Crystal & System & Theory & Remark & Thermochemical threshold at 0 K [eV] \\
\hline
gas-phase electron-impact dissociative ionization FeOF$_{2}$ + e⁻ → O⁺ + FeF$_{2}$ + 2e⁻ & - & r2SCAN-D4//ωB97X-D3(BJ) & not checked against measurements; the double hybrid and the other functionals disagree & 16.89 \\
gas-phase DEA reaction ZnH(NiPr$_{2}$) + e⁻ → Zn(NiPr$_{2}$) + H⁻ & - & r2SCAN-D4//ωB97X-D3(BJ) & not checked against measurements & 2.76 \\
the gas-phase dissociative electron attachment e⁻ + AlMe2(NMe2) → AlMe2⁻ + NMe2 & - & r2SCAN-D4//ωB97X-D3(BJ) & not checked against measurements & 3.06 \\
dipolar dissociation (DD) channel e⁻ + TeO(OH)$_{2}$ → O⁻ + [Te(OH)$_{2}$]⁺ + e⁻ (gas phase) & - & CCSD(T)//ωB97X-D3(BJ) & not checked against measurements & 11.21 \\
gas-phase dissociative electron attachment e⁻ + TeMe(CF3) → Te(CF3) + CH3⁻ & - & CCSD(T)//ωB97X-D3(BJ) & not checked against measurements & 2.27 \\
the gas-phase dissociative electron attachment e⁻ + PO(OMe)2 → PO(OMe)⁻ + OCH3 & - & ωB97M-V//ωB97X-D3(BJ) & not checked against measurements & 1.51 \\
gas-phase dissociative ionization e⁻ + Mo(NtBu)2Me2 → Mo(NtBu)Me2 + NtBu⁺ (rearranged) + 2 e⁻ & - & B2GP-PLYP-D3(BJ)//ωB97X-D3(BJ) & not checked against measurements; the double hybrid and the other functionals disagree & 11.75 \\
gas-phase dissociative electron attachment e⁻ + SiMe3(OAc) → SiMe3 + OAc⁻ & - & ωB97M-V//ωB97X-D3(BJ) & not checked against measurements & 2.18 \\
gas-phase ion-pair formation e⁻ + MoCpMe(CO)3 → MoMe(CO)3⁺ + Cp⁻ + e⁻ & - & PBE0-D3(BJ)//ωB97X-D3(BJ) & not checked against measurements & 9.65 \\
the gas-phase dissociative electron attachment e⁻ + HOCH2CH2OH → CH2CH2OH⁻ + OH & parent molecule: ethylene glycol & B2GP-PLYP-D3(BJ)//ωB97X-D3(BJ) & not checked against measurements & 3.39 \\
the gas-phase ion-pair formation e⁻ + 2-C4F8 → CF3CFCFCF2⁺ + F⁻ + e⁻ & parent molecule: (E)-octafluoro-2-butene & B2GP-PLYP-D3(BJ)//ωB97X-D3(BJ) & not checked against measurements & 9.81 \\
gas-phase dissociative ionization e⁻ + Hf(MeCp)2(OMe) → Hf(MeCp)2⁺ + OCH3 + 2 e⁻ & - & B2GP-PLYP-D3(BJ)//ωB97X-D3(BJ) & not checked against measurements & 10.32 \\
SnS⁻ formation by electron attachment to gas-phase SnS$_{2}$ with loss of a neutral sulfur atom & - & r2SCAN-D4//ωB97X-D3(BJ) & not checked against measurements & 1.46 \\
the gas-phase dissociative electron attachment e⁻ + SeO(OH) → Se(OH)⁻ + O & - & PBE0-D3(BJ)//ωB97X-D3(BJ) & not checked against measurements & 2.44 \\
gas-phase dissociative ionization e⁻ + GaMe2(vinyl) → GaMe(vinyl)⁺ + CH3 + 2 e⁻ & - & PBE0-D3(BJ)//ωB97X-D3(BJ) & not checked against measurements & 9.12 \\
gas-phase dissociative ionization e⁻ + MoCp2F → MoCpF + Cp⁺ + 2 e⁻ & - & ωB97M-V//ωB97X-D3(BJ) & not checked against measurements & 11.73 \\
gas-phase ion-pair formation e⁻ + MnMe(CO)2 → MnMe(CO)⁻ + CO⁺ + e⁻ & - & r2SCAN-D4//ωB97X-D3(BJ) & not checked against measurements & 14.01 \\
the gas-phase dissociative ionization e⁻ + GaMe(PH3) → GaMe + PH3⁺ + 2 e⁻ & - & r2SCAN-D4//ωB97X-D3(BJ) & not checked against measurements & 9.82 \\
gas-phase ion-pair formation e⁻ + SeMe(SMe) → SeMe⁺ + SMe⁻ + e⁻ & - & CCSD(T)//ωB97X-D3(BJ) & not checked against measurements & 9.42 \\
gas-phase DI channel e⁻ + IrH(CO)$_{3}$ → 2e⁻ + Ir(CO)$_{3}$⁺ + H & - & PBE0-D3(BJ)//ωB97X-D3(BJ) & not checked against measurements & 11.01 \\
gas-phase dissociative ionization e⁻ + InCl2(StBu) → InCl2 + StBu⁺ (rearranged) + 2 e⁻ & - & PBE0-D3(BJ)//ωB97X-D3(BJ) & not checked against measurements & 9.14 \\
gas-phase dissociative ionization e⁻ + Rh(acac)(chd) → Rh(acac) + chd⁺ + 2 e⁻ & acac: acetylacetonato, chd: 1,3-cyclohexadiene & PBE0-D3(BJ)//ωB97X-D3(BJ) & not checked against measurements; a ground state's spin is unsure & 11.00 \\
gas-phase DEA reaction CHCl$_{2}$Br + e⁻ → CCl$_{2}$Br + H⁻ & - & r2SCAN-D4//ωB97X-D3(BJ) & not checked against measurements & 3.02 \\
the gas-phase ion-pair formation e⁻ + IrO2Br2 → IrOBr2⁺ + O⁻ + e⁻ & - & r2SCAN-D4//ωB97X-D3(BJ) & not checked against measurements & 11.31 \\